DFT (r2SCAN) gives TaW4Mo (space group Cmm2) a length of lattice vector a of 3.181 angstrom, a b-axis lattice constant of 4.515 angstrom, a unit-cell edge length c of 13.49 angstrom, a crystal density of 17.35 g/cm3 and a mean nearest-neighbour (NN) spacing of 2.732 angstrom.
DFT (r2SCAN) gives InAl3N3As (space group Pm) (external pressure of 16 GPa) a length of lattice vector a of 5.224 angstrom, a b-axis lattice constant of 3.275 angstrom, a unit-cell edge length c of 5.981 angstrom, a crystal density of 5.075 g/cm3, a mean nearest-neighbour (NN) spacing of 1.936 angstrom and a shortest In–neighbor distance in the first coordination shell of 2.133 angstrom.
r²SCAN+rVV10 gives 1T-CrSe2 a length of lattice vector a of 3.517 angstrom, a unit-cell edge length c of 5.672 angstrom, a crystal density of 5.738 g/cm3 and a mean nearest-neighbour (NN) spacing of 2.486 angstrom. In experiments on it, a = 3.399, c = 5.915 Å (octahedral coordination).
r²SCAN+rVV10 gives SnO (space group Pmn21) (biaxially strained by -1% in the (001) plane) a length of lattice vector a of 3.270 angstrom, a b-axis lattice constant of 5.699 angstrom, a crystal density of 5.902 g/cm3, a mean nearest-neighbour (NN) spacing of 2.116 angstrom, a shortest O–neighbor distance in the first coordination shell of 2.116 angstrom and a largest O–ligand distance in the first coordination shell of 2.121 angstrom. As measured, unstrained SnO (tetragonal, P4/nmm) has a density of 6.45 g/cm³ (298 K).
r²SCAN+rVV10 gives SnGeSeTe (space group P21/m) (-1% uniaxial strain along [010]) a length of lattice vector a of 4.865 angstrom, a b-axis lattice constant of 4.054 angstrom, a unit-cell edge length c of 11.40 angstrom, a crystal density of 5.875 g/cm3, a mean nearest-neighbour (NN) spacing of 2.690 angstrom and a shortest Te–neighbor distance in the first coordination shell of 2.788 angstrom.
DFT (r2SCAN) predicts that CaNi3Al2 (space group P6/mmm) has a length of lattice vector a of 5.239 angstrom, a unit-cell edge length c of 3.757 angstrom, a crystal density of 5.022 g/cm3, a mean nearest-neighbour (NN) spacing of 2.514 angstrom, a shortest Ni–neighbor distance in the first coordination shell of 2.412 angstrom and a largest Ni–ligand distance in the first coordination shell of 2.620 angstrom.
DFT (r2SCAN) predicts that AgAlO2 (space group P63/mmc) (uniaxial strain ε = +0.75% along [1-100]) has a length of lattice vector a of 2.894 angstrom, a unit-cell edge length c of 12.24 angstrom, a crystal density of 6.268 g/cm3, a mean nearest-neighbour (NN) spacing of 1.964 angstrom, a shortest Al–neighbor distance in the first coordination shell of 1.916 angstrom and a largest Al–ligand distance in the first coordination shell of 1.927 angstrom. Experimentally, unstrained AgAlO2 (2H, P63/mmc) has a = 2.896, c = 12.219 Å (single crystal, X-ray diffraction).
DFT (PBEsol) predicts that AgCuAl2 (space group Pmmm) has a length of lattice vector a of 2.765 angstrom, a b-axis lattice constant of 2.877 angstrom, a unit-cell edge length c of 7.380 angstrom, a crystal density of 6.377 g/cm3 and a mean nearest-neighbour (NN) spacing of 2.633 angstrom.
DFT (r2SCAN) gives La2Ni3Ge (space group P-6m2) a length of lattice vector a of 4.117 angstrom, a unit-cell edge length c of 8.207 angstrom, a crystal density of 7.255 g/cm3 and a mean nearest-neighbour (NN) spacing of 2.620 angstrom.
DFT (r2SCAN) gives YScAg4 (space group C2/m) a length of lattice vector a of 9.730 angstrom, a b-axis lattice constant of 3.625 angstrom, a unit-cell edge length c of 7.285 angstrom, a crystal density of 7.859 g/cm3, a mean nearest-neighbour (NN) spacing of 2.920 angstrom and an angle β between the conventional lattice vectors a and c of 111.6 °.
DFT (r2SCAN) predicts that Ca2Sn2AsP (space group P4mm) has a length of lattice vector a of 4.218 angstrom, a unit-cell edge length c of 8.912 angstrom, a crystal density of 4.434 g/cm3 and a mean nearest-neighbour (NN) spacing of 2.652 angstrom.
hybrid DFT (HSE06) predicts that BaMgO2 (space group P4/nmm) (external pressure of 4 GPa) has a length of lattice vector a of 3.885 angstrom, a unit-cell edge length c of 7.663 angstrom, a crystal density of 5.558 g/cm3, a mean nearest-neighbour (NN) spacing of 2.156 angstrom, a shortest Mg–neighbor distance in the first coordination shell of 2.004 angstrom and a largest Mg–ligand distance in the first coordination shell of 2.037 angstrom.
DFT (r2SCAN) predicts that CoPtNiSi3 (space group R3m) has a length of lattice vector a of 3.719 angstrom, a unit-cell edge length c of 20.25 angstrom, a crystal density of 8.155 g/cm3 and a mean nearest-neighbour (NN) spacing of 2.304 angstrom.
DFT (r2SCAN) gives Tl3VSe4 (space group I-43m) (+3% biaxial strain in the (111) plane) a length of lattice vector a of 7.895 angstrom, a crystal density of 6.631 g/cm3, a mean nearest-neighbour (NN) spacing of 2.630 angstrom, a shortest V–neighbor distance in the first coordination shell of 2.272 angstrom, a largest V–ligand distance in the first coordination shell of 2.288 angstrom and a strain along the (111) plane normal of -3.429 %.
DFT (r2SCAN) predicts that Li2ZnGeSe4 (space group I-42m) has a length of lattice vector a of 5.561 angstrom, a unit-cell edge length c of 11.90 angstrom, a crystal density of 4.220 g/cm3 and a mean nearest-neighbour (NN) spacing of 2.420 angstrom. In experiments on Li2ZnGeSe4 (monoclinic, Pc), the density is 4.193 g/cm³ (calculated from X-ray cell).
DFT (PBEsol) predicts that SnGe8Pb3 (space group Pmm2) (external pressure of 0.5 GPa) has a length of lattice vector a of 4.190 angstrom, a b-axis lattice constant of 4.284 angstrom, a unit-cell edge length c of 18.55 angstrom, a crystal density of 6.589 g/cm3, a mean nearest-neighbour (NN) spacing of 2.570 angstrom and a shortest Ge–neighbor distance in the first coordination shell of 2.498 angstrom.